| Crystal | Symmetry | Case | Method | Remark | Result |
|---|---|---|---|---|---|
| NiNbGe2 | P4/nmm | spins alternating (001) planes | r2SCAN meta-GGA | - | magnetic moment 0.00 μB per atom |
| Pb2ZrTiO6 | P4/mmm | - | TASK | doubtful | conduction-band effective mass 0.87 m₀ |
| NpOs₂Si₂ | I4/mmm | - | DFT (PBEsol) | - | single-crystal elastic constant C13 148.7 GPa; single-crystal elastic constant C33 299.2 GPa; single-crystal elastic constant C44 73.59 GPa; maximum atom-resolved spin moment 3.263 μ_B; Voigt-Reuss-Hill Poisson ratio ν_VRH 0.348; v_L (polycrystal) 4.524 km/s |
| iron palladium | Pm3̄m | - | SevenNet-l3i5 (machine-learned potential) | not the ground state; without LO-TO splitting | top zone-centre optical mode 198 cm-1 |